First-principles data

Q: What does r2SCAN + harmonic transition-state theory give for interstitial argon (Ar_i) diffusion in Ta (Im-3m, #229) (remark: not checked against measurements; most of the impurity would be trapped at vacancies, so a measured diffusivity would be lower)?
A: The log10 of the diffusivity in m²/s (100 °C) is -15.7, the log10 of the diffusivity in m²/s (400 °C) is -11.8, the log10 of the diffusivity in m²/s (800 °C) is -10.1, the activation energy of diffusion (Arrhenius slope at 400 °C) is 0.64 eV and the log10 of the diffusion prefactor D0 in m²/s (400 °C) is -7.0.

Task: estimate the rev-vdW-DF2 result for the surface reaction H2(a) → 2 H(a) on ruthenium (0001) precovered with 3.1 Me-amd per square nanometre (1.59 nm² cell, Me-amd: N,N'-dimethylacetamidinate) (remark: this method missed its lab check on clean surfaces' barriers; an adsorbed state may be short-lived; no saddle was found on the path).
Answer: energy of the proposed path's top above the adsorbed reactant 0.04 eV

Q: What does r2SCAN+rVV10 give for a single O adatom on Pt(100)?
A: The distance to the nearest Pt atom (at the easiest hop's saddle) is 1.95 Å, the height above the clean surface's outermost atom (at the easiest hop's saddle) is 1.17 Å, the Bader charge (at the easiest hop's saddle) is -0.73 e and the magnitude of its Hirshfeld spin moment (at the easiest hop's saddle) is 0.00 μB.

Task: estimate the DD-PBE0 on HSE06 geometries result for a magnesium substitutional next to a native carbon interstitial in diamond (C) (charge -1, spin 1/2, about Cs symmetry, nucleus: C with 4 C at 1.41 to 1.60 Å and 1 Mg at 2.31 Å, 1.41 Å from the atom with the most spin).
Answer: isotropic ¹³C hyperfine coupling a -25.5 MHz, axial ¹³C hyperfine coupling b (A∥ = a + 2b) -1.10 MHz and net spin on the atom (in its Voronoi cell) -0.001 electrons

Q: What does r2SCAN give for the N recoil in BN (F-43m, #216) (E_PKA = 97.2 eV, single run, coordination 4 B, 184-atom box, 0 K, recoil angle ≈3° to [-1-1-1] and 3° to a PKA-to-neighbor bond vector, impact parameter b = 0.1 Å for B 1.6 Å ahead) (remark: not checked against measurements; run without spin, though a magnetic state lies lower)?
A: The energy stored in the relaxed damage is 20.23 eV.

Task: estimate the PBEsol on r2SCAN geometries result for bismuth replacing zirconium in ZrC (Fm-3m, #225) (chemical potentials bounded by the elemental phases or spontaneous vacancy formation, competing compounds not considered) (remark: not checked against measurements).
Answer: solution energy (Zr-rich, Bi from bulk Bi) 6.80 eV and solution energy (C-rich, Bi from bulk Bi) 5.83 eV

Task: estimate the PBEsol ΔSCF on r2SCAN+rVV10 geometries result for a surface Y atom (bonded to 6 O, and to O of the adsorbate; 1.2 Å below the adsorbate-free surface's top heavy atom) beside reacted MoO2Cl2 (split into ClMoO2 (on O and Y) and Cl (on Y)) on hydroxyl-terminated bixbyite Y2O3(111) with 3.1 bridging OH groups per square nanometer (surface coverage 0.52 nm⁻²) (remark: its lab check passed, but had no case like this; other products may be lower; less sure for a transition metal in a compound).
Answer: core-level Y 3d5/2 binding-energy shift (relative to the substrate's own line) 0.36 eV

Q: What does r2SCAN give for an O atom (bonded to 2 Ga and 1 Zn; 2.55 Å from the defect) at interstitial H (charge +1; as a hydroxyl; nearest metals Ga at 2.4 Å, Zn at 2.7 Å, Ga at 2.8 Å, Zn at 2.8 Å and Ga at 3.4 Å) in Ga-Zn-O in the amorphous phase (Ga:Zn at. ratio 1:1) (remark: not checked against measurements; a learned potential made the glass; without the cell's charged background, about 0.2 eV higher per unit of positive charge; with the core hole its sign may differ)?
A: The initial-state O 1s binding-energy shift (relative to its element's mean in the defect-free film) is 0.19 eV and the initial-state O 1s binding-energy shift (relative to the same atom without the defect) is 0.08 eV.